Simulation summary

- V_O–2H complex near the interface of a-Al2O3 on a-SiO2, 1.7 Å into the amorphous SiO2 from interface 1: HSE06 (remark: one site in one model; one charge is only metastable; this method missed its lab check) (+2/+1) charge transition level above the a-Al2O3 VBM 5.55 eV